Al$_2$Ga$_2$In$_4$Sb$_5$As$_3$ in Pm, #6 by HSEsol (remark: doubtful: it includes the strain energy of another functional's geometry) -> mixing energy relative to In$_2$GaAlAs$_4$ and In$_2$GaAlSb$_4$ in the R3m structure 29.39 meV per atom